crystal  case  theory  remark  harmonic wavenumber [cm-1]
Q³ α-cristobalite SiO2(101) surface (4.9 SiOH nm⁻²)  band of the Ge-O stretch of OH bonded to Ge (mixed with the Ge-O stretch of O bonded to Ge and Hf; the higher in wavenumber of 2 such; one mode per cell) at the reacting site after the step Ge-O-H* + Hf(NMe2)4 → Ge-O-Hf(NMe2)3* + HNMe2 (earlier: GeCl4 binds at O-H and loses Cl as HCl, then H2O replaces the grafted group's Cl with OH, releasing HCl (three times)), slab model with a cell area of 1.6 nm²  rev-vdW-DF2  such values missed their lab check in r2SCAN+rVV10; the product may have lower forms  723